First-principles data

When a neutral Cl-on-I antisite (site 1 of 2) in Ti2Cl3I3 (Amm2) (32-atom cell, from the pure elements) is calculated with rVV10, the energy of formation is -0.8 eV.

When a neutral vacancy on the cadmium sublattice (V$_\text{Cd}$) (site 1 of 3) in cadmium mercury zinc sulfide (Cd$_{3}$HgZn$_{4}$S$_{8}$) (No. 6) (32-atom cell, from the pure elements) is calculated with r2SCAN+SOC, the energy of formation is 4.1 eV.

We ran r2SCAN-L on neutral interstitial titanium (Ti$_\text{i}$) in titanium molybdenum carbide (Ti$_{7}$MoC$_{4}$) (No. 160) (24-atom cell, from the pure elements) (remark: doubtful: it includes the strain energy of another functional's geometry) and found that its energy of formation is 4.8 eV.

When neutral interstitial platinum (Pt$_\text{i}$) in yttrium platinum nitride (Y$_{2}$PtN$_{2}$) (No. 139) (25-atom cell, from the pure elements) is calculated with hybrid DFT (HSE06) (remark: doubtful: it includes the strain energy of another functional's geometry), the energy of formation is 4.5 eV.

When a neutral Zn-on-Co antisite in ZrCoZn4 (Pmma) (24-atom cell, from the pure elements) is calculated with DFT (r2SCAN), the energy of formation is 0.2 eV.

We ran DFT (PBEsol) on a neutral zirconium antisite on the gold site (Zr$_\text{Au}$) in intermetallic ZrAuInSn (No. 47) (32-atom cell, from the pure elements) and found that its energy of formation is 0.6 eV.

When a neutral vacancy on the chromium sublattice (V$_\text{Cr}$) in full-Heusler Co$_{2}$CrGe (32-atom cell, from the pure elements) is calculated with MACE-MPA-0 (machine-learned potential), the energy of formation is 0.7 eV.

We ran MACE-MPA-0 (machine-learned potential) on a neutral In vacancy in Y5Ag2In (I4/mcm) (32-atom cell, from the pure elements) and found that its energy of formation is 2.5 eV.

We ran DFT (PBEsol) on a neutral Hf-on-Pd antisite (12-fold site) in Hf3Pd4 (R-3) (28-atom cell, Hf-rich) and found that its energy of formation is 1.1 eV.

We ran hybrid DFT (HSE06) on a neutral aluminum antisite on the indium site (Al$_\text{In}$) in indium aluminum antimonide (In$_{2}$Al$_{5}$Sb$_{7}$) (No. 44) (28-atom cell, from the pure elements) (remark: doubtful: it includes the strain energy of another functional's geometry) and found that its energy of formation is -0.2 eV.

We ran PET-OMAD-S+D3(BJ) (machine-learned potential) on neutral interstitial germanium (Ge$_\text{i}$) in hafnium platinum germanide (HfPtGe) (No. 62) (24-atom cell, from the pure elements) and found that its energy of formation is 5.8 eV.

We ran DFT (r2SCAN) on a neutral copper antisite on the ruthenium site (Cu$_\text{Ru}$) (site 2 of 2) in intermetallic Ru$_{2}$IrCuAl$_{4}$ (No. 123) (32-atom cell, from the pure elements) and found that its energy of formation is 1.5 eV.